compound; symmetry; case; theory; remark; result
monoclinic silver tin antimonide AgSn₂Sb; P2/m, no. 10; P2/m configuration, 67% heteroatomic pairs; PET-MAD-S 1.6 (machine-learned potential); -; atomic volume 26.5 Å³/atom
cubic sodium lutetium cobalt oxide NaLuCo₄O₈; F-43m, no. 216; -; CHGNet 0.3.0 (machine-learned potential); without LO-TO splitting; highest Γ-point phonon frequency 687 cm-1
trigonal V₂TeSe₆; P-31m, no. 162; -; LDA; -; "D(E) averaged from about 0.2 eV below to about 0.2 eV above EF 1.010 states/eV per atom; spin polarisation in the vicinity of the Fermi level 93.92 %; largest local magnetic moment (spin contribution) 1.177 μ_B"
GeSb2Te4; R-3m; +4.5% biaxial strain in the (0001) plane; PBEsol; -; atomic volume 29.4 Å³/atom